Calculated properties

Within PBEsol, substitutional Sb on the Te site (site 4 of 4) in a sheet of Ga3SeTe2 (1 out of 12) (remark: doubtful) is found to have a net spin magnetic moment per cell of 0.500 Bohr magnetons and a maximum site-projected spin moment of 0.063 Bohr magnetons.
Within PBEsol, a neutral C interstitial in 2H-SiC (P63mc) (36-atom cell) is found to have a net spin magnetic moment per cell of 1.926 Bohr magnetons and a maximum site-projected spin moment of 0.318 Bohr magnetons.
A neutral vacancy on the Si sublattice in beta-N4Si3 (P63/m) (cell size N_atoms = 28) was studied in r2SCAN, where its net spin magnetic moment per cell equals 4 Bohr magnetons and its maximum site-projected spin moment equals 0.693 Bohr magnetons.
Within AM05, a neutral Mg self-interstitial in ordered MgS0.5Te0.5 (P3m1) (cell size N_atoms = 32) (remark: doubtful) is found to have a net spin magnetic moment per cell of 0.225 Bohr magnetons and a maximum site-projected spin moment of 0.028 Bohr magnetons.